First-principles data

* C8H11N5O4 (P-1): r2SCAN + spin-orbit coupling valence-band spin splitting 0.00 meV, valence-band linear Rashba/Dresselhaus spin-splitting coefficient 0.00 eV Å, conduction-electron spin splitting 0.00 meV, SOC-induced spin-splitting parameter α (conduction band) 0.00 eV Å
* CaCu2P4 (Fddd): DFT-r2SCAN Cu 3d orbital occupancy per atom 9.7, normalized first moment of the occupied Cu 3d projected density of states about EF -3.74 eV, P 3p orbital occupancy per atom 3.9, normalized first moment of the occupied P 3p projected density of states about EF -4.68 eV